Calculations on the (Au<sub>Si</sub> + F<sub>i</sub>) complex in diamond cubic Si (charge -1, spin 1/2, about Cs symmetry, nucleus: Si with 4 Si at 2.34 to 2.36 Å, 7.75 Å from the atom with the most spin, mean of 2 alike) with DD-PBE0 on HSE06 geometries (remark: sensitive to the k-mesh; the isotropic part lacks core polarization) yield an isotropic ²⁹Si hyperfine coupling a of -12.8 MHz and an axial ²⁹Si hyperfine coupling b (A∥ = a + 2b) of -2.01 MHz. With DD-PBE0 on HSE06 geometries, we obtain for the (P<sub>Si</sub> + V<sub>Si</sub>) complex in 4H-SiC (4H polytype, charge 0, spin 3/2, on the hexagonal site of Si and the quasi-cubic site of Si, about Cs symmetry, nucleus: Si with 4 C at 1.84 to 1.90 Å, 3.71 Å from the atom with the most spin, mean of 2 alike) (remark: the isotropic part lacks core polarization) an isotropic ²⁹Si hyperfine coupling a of 8.86 MHz and an axial ²⁹Si hyperfine coupling b (A∥ = a + 2b) of -0.24 MHz. Calculations on Si on N's site in beta-Si3N4 (P63/m) (charge +2, spin 1/2, on the N site with 3 Si at a mean 1.73 Å, about C1 symmetry, nucleus: Si with 4 N at 1.71 to 1.87 Å, 2.91 Å from the atom with the most spin) with DD-PBE0 on HSE06 geometries (remark: the isotropic part lacks core polarization) yield an isotropic ²⁹Si hyperfine coupling a of -11.4 MHz and an axial ²⁹Si hyperfine coupling b (A∥ = a + 2b) of -1.01 MHz. Calculations on the (N<sub>O</sub> + H<sub>i</sub>) complex in Si<sub>2</sub>N<sub>2</sub>O (Cmc2<sub>1</sub>) (charge -1, spin 1/2, about Cs symmetry, nucleus: Si with 4 N at 1.70 to 1.82 Å, with the most spin, mean of 2 alike) with DFT-HSE06 (remark: this charge is never the stable one; the isotropic part lacks core polarization) yield an isotropic ²⁹Si hyperfine coupling a of -86.5 MHz and an axial ²⁹Si hyperfine coupling b (A∥ = a + 2b) of -18.5 MHz. With r²SCAN on HSE06 geometries, we obtain for the (N<sub>O</sub> + N<sub>O</sub>) complex in low quartz (SiO<sub>2</sub>) (charge +1, spin 1/2, about C1 symmetry, nucleus: Si with 3 O at 1.59 to 1.62 Å and 1 N at 1.85 Å, 2.79 Å from the atom with the most spin) (remark: the isotropic part lacks core polarization) an isotropic ²⁹Si hyperfine coupling a of 19.2 MHz and an axial ²⁹Si hyperfine coupling b (A∥ = a + 2b) of 0.55 MHz. With PBEsol on HSE06 geometries, we obtain for the (B<sub>Ge</sub> + V<sub>Si</sub>) complex in zinc-blende SiGe (F-43m) (an ordered alloy, charge 0, spin 1/2, about Cs symmetry, nucleus: Si with 4 Ge at 2.39 to 2.43 Å, 5.95 Å from the atom with the most spin, mean of 2 alike) (remark: the isotropic part lacks core polarization) an isotropic ²⁹Si hyperfine coupling a of -16.7 MHz and an axial ²⁹Si hyperfine coupling b (A∥ = a + 2b) of -4.09 MHz.